First-principles data

According to r2SCAN+U, monoclinic Cu5O6 (P2/m) has a ρ_calc of 4.00 g/cm³ and a decomposition energy ΔEd (compound minus competing phases) of 192 meV/atom.

At the HSE06 level, tetragonal HgBe4Te5 (I-4m2) shows a theoretical energy gap of 1.9 eV.

According to Eliashberg theory (on r2SCAN's linear response, with PBEsol's spin-orbit correction), TaWB2 (I41md) (spin-orbit: if heavy) has an isotropic Eliashberg Tc (r2SCAN, SOC-corrected where applicable) of 1.4 K, a superconducting transition temperature from anisotropic Eliashberg theory in r2SCAN, including any correction for spin-orbit coupling of 1.4 K, a λ of 0.47, an ω_log of 26.9 meV, a linear specific heat coefficient γel (r2SCAN, incl. any SOC correction) of 4.26 mJ/(mol K²) and a r2SCAN London penetration depth λL in the clean limit, including any SOC correction of 47 nm.

At the r2SCAN level, tetragonal ordered Mg0.5Zn0.5S (P-4m2) shows a net magnetization of 0.0 Bohr magnetons per atom.